[DFT-r2SCAN] tetragonal Pt-Cu compound Pt₈Cu (#139), Ni_Pt (next to 2 Cu and 10 Pt), x_Ni = 6.25%: electronic density of states near the Fermi level (within about 0.4 eV) = 1.081 states/eV per atom, near-EF spin polarization = -6.51 %, net spin magnetic moment per cell = 2.119 Bohr magnetons, maximum atom-resolved spin moment = 1.220 Bohr magnetons
[DFT (LDA)] tetragonal YB₄ (yttrium boride) (#127), O_B (site 1 of 3), 1 of 32 replaced: electronic density of states near the Fermi level (within about 0.4 eV) = 0.157 states/eV per atom
[PBEsol+U] V₂CdBr₆ (vanadium cadmium bromide), sheet: maximum atom-resolved spin moment = 2.715 Bohr magnetons
[PET-OMAD-S (machine-learned potential)] orthorhombic ordered W₀.₂₅Mo₀.₇₅C (#31): lowest ω_opt(Γ) (< 0 if imaginary) = 127.2 1/cm
[DFT-HSE06] H4MnO2Cl2 (C2/m) (remark: not the ground state): calculated maximum gap around the Fermi energy = 5.059 eV, calculated occupied-unoccupied gap = 5.059 eV, maximum atom-resolved spin moment = 4.593 Bohr magnetons
[DFT-HSE06] monoclinic Ga₂Al₂AsSb₃ (#8), (010) slab, 4.3 Å thick layer: valence band maximum below the vacuum level = 5.49 eV
[r2SCAN+rVV10] rhombohedral Hf₃S₃Se₂Te (#146), sheet, layer count 2: electron affinity χ = 4.93 eV
[vdW-DF] monoclinic Sr₆Si₂SO (#12): hole eff. mass (directional harmonic avg.) = 0.226 mₑ